| crystal | system | theory | magnetic moment within the H's atomic spheres (at 2.07 fs) [μB] | magnetic moment within the H's atomic spheres (at 4.69 fs) [μB] | magnetic moment within the H's atomic spheres (at 8.47 fs) [μB] | magnetic moment within the H's atomic spheres (at 13.69 fs) [μB] |
|---|---|---|---|---|---|---|
| Si(110)–H (one H per top Si atom) modified by 1.6 nm⁻² of added H | recoil ejection of H from the surface, outermost H coordinated to 1 Si of the surface, one run after a 3.901 eV kick straight out along the normal, lateral cell area 1.25 nm², 0 K | r2SCAN molecular dynamics | 0.00 | 0.00 | 0.31 | 0.35 |